DFT results

- OsAl (Pm-3m, no. 221), solute Si atoms, chemical potentials bounded by the elemental phases or spontaneous vacancy formation, competing compounds not considered: r2SCAN (remark: this method missed its lab check; this route is in doubt) Q (V_Os mechanism, equilibrium, Os-rich, from the most stable site) 4.78 eV, activation energy for Al-vacancy-mediated diffusion at equilibrium under Os-rich conditions, referenced to the most stable site 6.11 eV, activation energy for Os-vacancy-mediated diffusion at equilibrium under Al-rich conditions, referenced to the most stable site 2.12 eV, Q (V_Al mechanism, equilibrium, Al-rich, from the most stable site) 6.99 eV